First-principles data

NbTaO₅ in Pmn2₁, #31 / LDA / formation energy -3.11 eV/atom
NbWSe4 in P-6m2, neutral Nb-on-W antisite, 24-atom cell, from the pure elements / PET-OMat-S (machine-learned potential) (remark: doubtful: it includes the strain energy of another functional's geometry) / formation energy -1.07 eV
moncheite (platinum ditelluride), (10-10) surface, slab thickness = 3.5 Å / PET-OMat-S (machine-learned potential) / surface energy 0.26 J/m2
MgHgZn3S5 in R3m, (11-20) surface, 3.9 Å film / PBE+D3 / calculated band gap 2.84 eV
Ni2STe in R3m, sheet, 4 layers / PBE+D3(BJ) / mean distance to the nearest neighbour 2.318 Å / height between the outermost atoms 21.34 Å / mean spacing of the layers 5.998 Å
MoNiSi in F-43m, (110) surface, 5.9 Å film / PBEsol / density of states within about 0.2 eV of the Fermi level 0.843 states/eV per atom / spin polarisation near the Fermi level 44.91 % / largest spin moment on one atom 0.707 μB
cobalt aluminide (CoAl), film, in (100) orientation,, thickness t ≈ 8 Å (ordered-cell indices), Ga substitution at the outermost Al sites / LDA / work function 4.75 eV
In₃AsSb₂ in P3m1, #156, point defect Pb(In) (next to 1 As and 3 Sb), sublattice concentration 1/12 / SCAN (remark: doubtful: it includes the strain energy of another functional's geometry) / substitution energy 1.02 eV
ordered PtGe₀.₅Si₀.₅ in P2₁/m, #11, point defect Zn(Pt) (site 2 of 2), 6.25% Zn doping / PBEsol / density of states within about 0.4 eV of the Fermi level 0.288 states/eV per atom
AuCuSn2 in Pnnm, (001) surface, 8.8 Å film / PBE (remark: doubtful) / density of states within about 0.2 eV of the Fermi level 0.375 states/eV per atom
Zn2SSe in P3m1, (11-20) surface, 7.8 Å film / PBEsol / ionization energy 6.02 eV
ordered SnS₀.₅Se₀.₅, 2D sheet / PBEsol / calculated band gap 0.93 eV
AgSn2 in Fm-3m, In substituting for Sn, 1 in 16 / r2SCAN+D3(BJ)+SOC (remark: doubtful: it includes the strain energy of another functional's geometry) / substitution energy -0.29 eV
ordered W₀.₈Mo₀.₂N in Amm2, #38, point defect Zr(W) (site 3 of 4), 12.5% Zr doping / PBEsol / density of states within about 0.4 eV of the Fermi level 0.469 states/eV per atom
Zn5S2Se2Te in I-4m2, (100) surface, 6.1 Å film / PET-OMat-S (machine-learned potential) / surface energy 0.33 J/m2
TaCu in R-3m, (10-10) surface, 4.0 Å film / PBE / density of states within about 0.2 eV of the Fermi level 0.926 states/eV per atom
aluminum antimonide (AlSb), (110) surface, slab thickness = 4.4 Å / PBE / calculated band gap 1.49 eV; vs expt.: bulk AlSb (zincblende, F-43m): band gap = 1.58 eV (300 K)
ordered SnSTe₀.₂₅Se₀.₇₅, 2D sheet / PBEsol / formation energy -0.32 eV/atom
CuKS₂ (100) in Cmcm, #63, slab thickness = 8.1 Å / PET-MAD-S 1.6 (machine-learned potential) / surface energy 0.23 J/m2
CuPt-ordered GaAs₀.₅Sb₀.₅ (11-20) in R3m, #160, slab thickness = 8.3 Å / r2SCAN / electron affinity 3.93 eV
ordered Mg₀.₂₅Cd₀.₂₅Zn₀.₅S in P3m1, #156, point defect Al(Cd), sublattice concentration 1/4 / r2SCAN / lattice constant a 3.944 Å / lattice constant c 12.86 Å / mean distance from the doped site to its 4 nearest neighbours 2.283 Å / change in volume per atom -0.433 %
beta-NbNO (010), slab thickness = 10.0 Å / r2SCAN / ionization energy 3.11 eV
PtNiSi2 in Pmn21, (100) surface, 7.0 Å film / PBEsol / density of states within about 0.2 eV of the Fermi level 0.428 states/eV per atom
Al₃ScO₆ in R3, #146 / PBEsol (remark: doubtful) / hole mass (harmonic mean over directions) 1.055 m_e
cristobalite-type boron arsenate in I-4, #82, neutral point defect V(O), 30-atom cell, chemical potentials of the pure elements / LDA (remark: doubtful: it includes the strain energy of another functional's geometry) / formation energy 2.55 eV
TiCsI₃ in Pm-3m, #221 / PBEsol / largest spin moment on one atom 1.347 μB
AlCuNCl in P3m1, #156 / SevenNet-l3i5+D3(BJ) (machine-learned potential) / shear modulus (Hill average) 46.77 GPa / Young's modulus (Hill average) 125.1 GPa / elastic constant C11 222.7 GPa / elastic constant C12 107.1 GPa / elastic constant C13 68.95 GPa / elastic constant C33 222.6 GPa
platinum dibismuthide (PtBi₂) in I4/mmm, #139 / MACE-MPA-0 (machine-learned potential) / lowest optical phonon at the zone centre (negative if imaginary) 32.74 cm⁻¹
hafnium germanate (HfGeO₄) in Cmmm, #65 / PBE / calculated band gap 1.51 eV
AuPt₃ (001) in C2/c, #15, slab thickness = 4.6 Å / EAM (force field) / surface energy 1.05 J/m2
Hg₂CdSeTe₂ (11-20) in P3m1, #156, slab thickness = 9.2 Å / LDA (remark: doubtful: it includes the strain energy of another functional's geometry) / surface energy 0.27 J/m2
NbZrBSi (11-20) in R3m, #160, slab thickness = 6.8 Å / PET-OMat-S (machine-learned potential) / surface energy 2.21 J/m2